| crystal | space group | method | result |
|---|---|---|---|
| LiNa₂Sb | P6₃/mmc, #194 | r²SCAN+rVV10 | EFG tensor eigenvalue V_zz for Na -0.35 ×10²¹ V/m²; EFG asymmetry (Na) 0.00; magnitude of e²qQ/h at the Na site 0.893 MHz; highest-frequency Na NQR line 0.446 MHz; EFG tensor eigenvalue V_zz for Li 0.24 ×10²¹ V/m²; EFG asymmetry (Li) 0.00 |
| Ir₉LaSr₂ | R3̄m, #166 | r²SCAN | EFG tensor eigenvalue V_zz for Sr 0.38 ×10²¹ V/m²; EFG asymmetry (Sr) 0.00; magnitude of e²qQ/h at the Sr site 2.80 MHz; highest-frequency Sr NQR line 0.467 MHz; EFG tensor eigenvalue V_zz for La 13.1 ×10²¹ V/m²; EFG asymmetry (La) 0.00 |
| Ir₅Rh₄ | I4/mmm, #139 | r²SCAN | EFG tensor eigenvalue V_zz for Rh -0.60 ×10²¹ V/m²; EFG asymmetry (Rh) 0.47 |
| MoNbTi₂ | Cmcm, #63 | r²SCAN | EFG tensor eigenvalue V_zz for Ti -1.88 ×10²¹ V/m²; EFG asymmetry (Ti) 0.25; magnitude of e²qQ/h at the Ti site 11.2 MHz; highest-frequency Ti NQR line 2.39 MHz; EFG tensor eigenvalue V_zz for Nb -5.20 ×10²¹ V/m²; EFG asymmetry (Nb) 0.55 |
| Y3Cu2Zn7 | R-3m | r²SCAN | EFG tensor eigenvalue V_zz for Cu -1.59 ×10²¹ V/m²; EFG asymmetry (Cu) 0.00; magnitude of e²qQ/h at the Cu site 8.43 MHz; highest-frequency Cu NQR line 4.22 MHz |
| zinc selenite | C2/m, #12 | r²SCAN+rVV10 | EFG tensor eigenvalue V_zz for Zn -1.14 ×10²¹ V/m²; EFG asymmetry (Zn) 0.45; magnitude of e²qQ/h at the Zn site 3.35 MHz; highest-frequency Zn NQR line 0.970 MHz; EFG tensor eigenvalue V_zz for Se -36.0 ×10²¹ V/m²; EFG asymmetry (Se) 0.01 |
| In₂Au₂Mg₅ | Cmce, #64 | r²SCAN | EFG tensor eigenvalue V_zz for In 6.94 ×10²¹ V/m²; EFG asymmetry (In) 0.49; magnitude of e²qQ/h at the In site 129 MHz; highest-frequency In NQR line 21.2 MHz |
| Ga₂Rh₄CrY | P4/mmm, #123 | r²SCAN | EFG tensor eigenvalue V_zz for Y 1.57 ×10²¹ V/m²; EFG asymmetry (Y) 0.11; EFG tensor eigenvalue V_zz for Cr 2.47 ×10²¹ V/m²; EFG asymmetry (Cr) 0.05; magnitude of e²qQ/h at the Cr site 8.97 MHz; highest-frequency Cr NQR line 4.49 MHz |
| CrAcSrO₄ | I4mm, #107 | r²SCAN+U | EFG tensor eigenvalue V_zz for Sr -2.93 ×10²¹ V/m²; EFG asymmetry (Sr) 0.00; magnitude of e²qQ/h at the Sr site 21.6 MHz; highest-frequency Sr NQR line 3.60 MHz; EFG tensor eigenvalue V_zz for Cr 2.86 ×10²¹ V/m²; EFG asymmetry (Cr) 0.00 |
| Pb(N3)Cl | P21/m | r²SCAN | EFG tensor eigenvalue V_zz for Pb -2.81 ×10²¹ V/m²; EFG asymmetry (Pb) 0.62; EFG tensor eigenvalue V_zz for Cl 2.43 ×10²¹ V/m²; EFG asymmetry (Cl) 0.49; magnitude of e²qQ/h at the Cl site 4.80 MHz; highest-frequency Cl NQR line 2.49 MHz |
| Ni₂CaSb | R3̄m, #166 | r²SCAN | EFG tensor eigenvalue V_zz for Ca -3.14 ×10²¹ V/m²; EFG asymmetry (Ca) 0.00; magnitude of e²qQ/h at the Ca site 3.10 MHz; highest-frequency Ca NQR line 0.664 MHz; EFG tensor eigenvalue V_zz for Ni 2.84 ×10²¹ V/m²; EFG asymmetry (Ni) 0.00 |
| Rh₂SiSb | Pmc2₁, #26 | r²SCAN | EFG tensor eigenvalue V_zz for Si 5.99 ×10²¹ V/m²; EFG asymmetry (Si) 0.54; EFG tensor eigenvalue V_zz for Sb -10.3 ×10²¹ V/m²; EFG asymmetry (Sb) 0.85; magnitude of e²qQ/h at the Sb site 135 MHz; highest-frequency Sb NQR line 36.5 MHz |
| Zn₉Co₄Zr₁₁ | Cmmm, #65 | r²SCAN | EFG tensor eigenvalue V_zz for Co 7.00 ×10²¹ V/m²; EFG asymmetry (Co) 0.80; magnitude of e²qQ/h at the Co site 71.1 MHz; highest-frequency Co NQR line 14.2 MHz |
| CsThSe2F | P21/m | r²SCAN+rVV10 | EFG tensor eigenvalue V_zz for Cs 1.62 ×10²¹ V/m²; EFG asymmetry (Cs) 0.86; magnitude of e²qQ/h at the Cs site 0.134 MHz; highest-frequency Cs NQR line 0.026 MHz; EFG tensor eigenvalue V_zz for Th 19.0 ×10²¹ V/m²; EFG asymmetry (Th) 0.99 |
| BaPuO2N | P4/mmm | r²SCAN | EFG tensor eigenvalue V_zz for Ba 3.99 ×10²¹ V/m²; EFG asymmetry (Ba) 0.22; magnitude of e²qQ/h at the Ba site 22.8 MHz; highest-frequency Ba NQR line 11.5 MHz; EFG tensor eigenvalue V_zz for O -2.26 ×10²¹ V/m²; EFG asymmetry (O) 0.94 |
| NH₄La(C₂O₄)(SO₄)·H₂O | P2₁/c, #14 | r²SCAN+rVV10 | EFG tensor eigenvalue V_zz for N -0.86 ×10²¹ V/m²; EFG asymmetry (N) 0.55; magnitude of e²qQ/h at the N site 0.425 MHz; highest-frequency N NQR line 0.377 MHz; EFG tensor eigenvalue V_zz for La -6.55 ×10²¹ V/m²; EFG asymmetry (La) 0.21 |